* Ca/Ta co-substituted Pca2₁ Hf0.5Zr0.5O2 (Ca on 3.12% of cation sites, Ta on 6.25% of cation sites), stress-free, one quasi-random Zr15Hf14Ta2CaO64 cell: r2SCAN+rVV10 effective coordination number of Ta 6.7, mean bond length of Ta 2.047 Å, effective coordination number of Hf 6.7, mean bond length of Hf 2.131 Å, effective coordination number of Zr 6.7, mean bond length of Zr 2.143 Å
* La/Ta co-substituted Pca2₁ Hf0.5Zr0.5O2 (La on 6.25% of cation sites, Ta on 6.25% of cation sites), clamped to the polar phase's (001) plane at -2% biaxial strain, in its own lowest orientation, one quasi-random Hf14Zr14La2Ta2O64 cell: r2SCAN+rVV10 effective coordination number of Ta 6.5, mean bond length of Ta 2.043 Å, effective coordination number of O 3.3, mean bond length of O 2.135 Å
* P42/nmc tetragonal HfO2 containing 6.25% barium and 12.5% tantalum on the metal sites, stress-free, one quasi-random Hf26Ta4Ba2O64 cell: r2SCAN+rVV10 (remark: the tetragonal cell is distorted, and is tetragonal only on average) effective coordination number of Ta 5.9, mean bond length of Ta 2.008 Å, effective coordination number of Hf 6.4, mean bond length of Hf 2.127 Å, effective coordination number of Ba 7.9, mean bond length of Ba 2.569 Å